DFT results

Calculations on electrons in stibioclaudetite (SbAsO3) (P21/c) with HSE06 + spin-orbit coupling yield a Seebeck coefficient at 900 K and a carrier concentration of 1e+18 cm⁻³ of -711 μV/K, a Seebeck coefficient at 900 K and a carrier concentration of 1e+19 cm⁻³ of -513 μV/K, a Seebeck coefficient at 900 K and a carrier concentration of 1e+20 cm⁻³ of -318 μV/K and a Seebeck coefficient at 900 K and a carrier concentration of 1e+21 cm⁻³ of -139 μV/K.